Calculated properties

r2SCAN+rVV10 on rescaled rev-vdW-DF2 geometries predicts that one niobium atom incorporated on the molybdenum sublattice of tetragonal MoSi2 at 5.0 Å below the silicon-terminated (112) face (remark: the same calculation in rev-vdW-DF2 missed its lab check on pure metals) has a substitution energy (Nb taken from solid Nb, Mo returned to solid Mo) of 0.31 eV. BEEF-vdW on rescaled rev-vdW-DF2 geometries gives Nb in place of one Co atom 1.9 Å below the ferromagnetic Co(0001) surface (remark: the same calculation in rev-vdW-DF2 missed its lab check on pure metals) a substitution energy (Nb taken from solid Nb, Co returned to ferromagnetic solid Co) of 0.25 eV and a segregation energy (from the like site 4.0 Å deep, negative if this site is favored) of -0.07 eV. r²SCAN predicts that Na on Cu's site in amorphous Cu50Zr50 (mean over sites) (remark: not checked against measurements; a learned potential made the glass) has a substitution energy (against bulk Na and bulk Cu) of 2.59 eV. RPBE on rescaled rev-vdW-DF2 geometries predicts that one iridium atom incorporated on the tungsten sublattice of tetragonal WSi2 at 1.2 Å below the silicon-terminated (112) face (remark: the same calculation in rev-vdW-DF2 missed its lab check on pure metals) has a substitution energy (Ir taken from solid Ir, W returned to solid W) of -0.60 eV and a segregation energy (from the like site 5.1 Å deep, negative if this site is favored) of -0.68 eV.